Computed values

We ran r²SCAN+rVV10 on GaN (wurtzite), Zn content 16.7% and Ta content 8.33% of cation sites (stress-free, one quasi-random Ga36Zn8Ta4N48 cell, lowest unconstrained path found for polarization reversal in 48 formula units) (remark: not checked against measurements) and found that its ΔE_sw (switching barrier) is 111.1 meV per formula unit.

When CH2C(C)CHC/Ru(0001) is calculated with r²SCAN+rVV10//rev-vdW-DF2 (remark: the same calculation in rev-vdW-DF2 missed its lab check), the E_f (vs. CH4(g), H2(g)) is 4.79 eV.

We ran HSE06 ΔSCF on r²SCAN+rVV10 geometries on a C atom (in C5H13AlO; bonded to H, O and 2 C) of reacted AlMe2(OiPr) (inserted into a surface Si-O bond) on dried a-SiO2 with strained, exposed Si atoms and 1.4 free OH groups per nm² (coverage 0.69 per nm²) (remark: not checked against measurements; one small patch, and a learned potential made the glass; the surface is metastable, as it has a lower form; other products may be lower) and found that its C 1s BE shift from gas-phase DMAI (reference atom: C bonded to H, O and 2 C) is 1.38 eV.

We ran scalar-relativistic r²SCAN on the isolated neutral Cl–Cr diatomic system (lowest electronic state found, positive if the Cr end is positive) and found that its net electric dipole at a pair distance of 0.2 Å is -3.87 D, its net electric dipole at a pair distance of 0.25 Å is -3.03 D, its net electric dipole at a pair distance of 0.3 Å is -3.31 D, its net electric dipole at a pair distance of 0.35 Å is -3.04 D, its net electric dipole at a pair distance of 0.4 Å is -0.04 D and its net electric dipole at a pair distance of 0.45 Å is 3.63 D.

We ran rev-vdW-DF2 on the reaction 3 Al(C2H5)3(g) + IrF6(g) → IrAl(s) + 2 AlF3(g) + 9 C2H4(g) + 9/2 H2(g) (remark: this method missed its lab check, putting depositions too far uphill) and found that its E_elec(products) − E_elec(reactants) is -7.31 eV, its Gibbs reaction energy at 200 °C, all gases at 1 bar each is -15.79 eV, its Gibbs reaction energy at 300 °C, all gases at 1 bar each is -17.28 eV and its Gibbs reaction energy at 400 °C, all gases at 1 bar each is -18.76 eV.

We ran r2SCAN meta-GGA on the Σ3 (110) twist grain boundary in fcc Ag (remark: not checked against measurements) and found that its perfect-crystal cleavage energy for the planes of the boundary is 2.13 J m⁻².

We ran r2SCAN meta-GGA on an O atom (neighbours Zn at 1.91 Å (which has 4 O), Zn at 1.95 Å (4 O), Zn at 2.00 Å (4 O), Ga at 2.08 Å (5 O)) in amorphous GaZnO_x (Ga/Zn = 1/5) (defect-free, quenched sample 1) (remark: not checked against measurements; a learned potential made the glass) and found that its O 1s XPS binding energy shift (initial-state approximation) referenced to the mean of all O sites in the defect-free film is -0.22 eV.

We ran rev-vdW-DF2 on r²SCAN+rVV10 geometries on the reaction Ge-O + HF → Ge-F + H-O of one molecule with one Ge-O bond in GeO2 (amorphous) (at the bond with the lowest transition state found) (remark: barely checked against measurements; a learned potential made the glass; probably about 0.2 eV too low, to judge by coupled cluster on molecules; the attacked bond doesn't fully break) and found that its activation energy relative to the molecule's lowest-energy state next to the bond is 0.38 eV.